DFT results

formula, symmetry, case, method, remark, result
TiBiFe2O6, R3, at 9 GPa, SCAN, -, density of states within about 0.2 eV of the Fermi level 0.728 states/eV per atom; spin polarisation near the Fermi level -24.05 %; largest spin moment on one atom 3.836 μB
AlSb (aluminium antimonide), No. 63, -, GGA-PBE, doubtful: it relaxed to a cell whose proportions differ from the given one's by over 8%, density of states within about 0.2 eV of the Fermi level 0.393 states/eV per atom; mean Fermi velocity 7.586 10⁵ m/s; energy relative to the zinc blende structure 196.5 meV/atom
rock-salt GeC, Fm-3m, -, r²SCAN, -, density of states within about 0.2 eV of the Fermi level 0.387 states/eV per atom; mean Fermi velocity 7.159 10⁵ m/s; shear modulus (Hill average) 129.1 GPa; Young's modulus (Hill average) 313.2 GPa; elastic constant C11 308.4 GPa; elastic constant C12 118.9 GPa
MoReSe4, P-6m2, -, r2SCAN+rVV10, -, density of states within about 0.2 eV of the Fermi level 0.594 states/eV per atom
MoVN2, No. 25, -, SCAN, -, density of states within about 0.2 eV of the Fermi level 0.461 states/eV per atom; mean Fermi velocity 3.899 10⁵ m/s
ZrMoN2, P-6m2, +3% biaxial strain in the (0001) plane, LDA, -, density of states within about 0.2 eV of the Fermi level 0.287 states/eV per atom; mean Fermi velocity 2.335 10⁵ m/s
VSnS2Se2, No. 156, -, LDA (VWN), -, density of states within about 0.2 eV of the Fermi level 0.391 states/eV per atom; spin polarisation near the Fermi level 69.58 %; largest spin moment on one atom 1.070 μB
K2AgF4 (potassium tetrafluoroargentate(II)), No. 139, -, MS2, -, density of states within about 0.2 eV of the Fermi level 0.346 states/eV per atom
TaSiC2, P63mc, +2.4% biaxial strain in the (0001) plane, GGA-PBEsol, -, "density of states within about 0.2 eV of the Fermi level 0.335 states/eV per atom; energy relative to the unstrained cell 16.81 meV/atom; mean in-plane stress, positive in tension 9.245 GPa"
β-nickel monoaluminide, -, -, GGA-PBE, -, density of states within about 0.2 eV of the Fermi level 0.424 states/eV per atom; mean Fermi velocity 7.275 10⁵ m/s
Ti4CN3, No. 221, pressure: 10 GPa, GGA-PBE, -, density of states within about 0.2 eV of the Fermi level 0.352 states/eV per atom
MgGeSi, No. 160, -, TPSS, -, density of states within about 0.2 eV of the Fermi level 0.268 states/eV per atom; mean Fermi velocity 7.574 10⁵ m/s
Mn6RuPdN2, P4/mmm, -, GGA-PBE, doubtful, density of states within about 0.2 eV of the Fermi level 0.715 states/eV per atom; spin polarisation near the Fermi level 11.89 %; largest spin moment on one atom 3.304 μB
W3GeSi5, No. 42, -, WC, doubtful, density of states within about 0.2 eV of the Fermi level 0.101 states/eV per atom
Mo2Rh, No. 225, -, r²SCAN, -, density of states within about 0.2 eV of the Fermi level 1.013 states/eV per atom; mean Fermi velocity 3.872 10⁵ m/s
Cd3PBi, No. 156, pressure: 2 GPa, TPSS, -, density of states within about 0.2 eV of the Fermi level 0.302 states/eV per atom
Sn2S3Se, No. 6, at the lattice parameters of W2S3Se, PBE+D3(BJ), -, density of states within about 0.2 eV of the Fermi level 0.333 states/eV per atom
VMoSe2Te2, No. 156, -, PBE+D3(BJ), -, density of states within about 0.2 eV of the Fermi level 0.280 states/eV per atom; spin polarisation near the Fermi level -39.64 %; largest spin moment on one atom 0.771 μB
Sn3C2Ge, I-4m2, +1% uniaxial strain along [110], GGA-PBEsol, doubtful, density of states within about 0.2 eV of the Fermi level 0.100 states/eV per atom
TaMoCo6, P-6m2, at 2.5 GPa, GGA-PBE, -, density of states within about 0.2 eV of the Fermi level 0.938 states/eV per atom
SnZnO2, No. 187, -, LDA, -, density of states within about 0.2 eV of the Fermi level 0.201 states/eV per atom; mean Fermi velocity 5.171 10⁵ m/s
W2PtAl5, P4/mmm, -, revTPSS, -, density of states within about 0.2 eV of the Fermi level 0.527 states/eV per atom
Sr2RuSnO6, I4/m, +1% uniaxial strain along [001], GGA-PBEsol, -, "density of states within about 0.2 eV of the Fermi level 0.504 states/eV per atom; spin polarisation near the Fermi level -99.67 %; largest spin moment on one atom 1.056 μB; energy relative to the unstrained cell 0.990 meV/atom; uniaxial stress, positive in tension 2.291 GPa"
Sc2CoSiN4, No. 187, -, GGA-PBEsol, -, density of states within about 0.2 eV of the Fermi level 0.807 states/eV per atom; spin polarisation near the Fermi level -14.48 %